First-principles data

## cinnabar (mercury(II) sulfide) (P3<sub>2</sub>21)
PET-OMAD-S (machine-learned potential) results
remark: doubtful: it includes the strain energy of another functional's geometry
heat of formation: -0.16 eV per atom
measured: formation enthalpy -58.2 kJ/mol (α (cinnabar), 298 K)

## Zr3Al3Si2C4 (P-3m1)
DFT (PBEsol) results
heat of formation: -0.28 eV per atom

## orthorhombic Mg-Zr-Zn compound MgZrZn<sub>2</sub> (Amm2)
PET-OMAD-S (machine-learned potential) results
heat of formation: -0.16 eV per atom

## cubic Li-Ni compound LiNi<sub>7</sub> (Fm-3m)
DFT (r2SCAN) results
heat of formation: 0.00 eV per atom

## orthorhombic IrCoHf<sub>2</sub>Zr<sub>2</sub>Si<sub>4</sub> (C222)
MACE-MPA-0 (machine-learned potential) results
heat of formation: -0.67 eV per atom

## tetragonal Pt<sub>3</sub>Ti<sub>3</sub>Ge<sub>2</sub>Si (I-4m2)
WC results
heat of formation: -0.91 eV per atom

## Hf4InGa (C2/m)
hybrid DFT (HSE06) results
heat of formation: -0.28 eV per atom

## tetragonal MgZnBe<sub>2</sub>Se<sub>4</sub> (magnesium zinc beryllium selenide) (I-4)
SG4 results
heat of formation: -0.79 eV per atom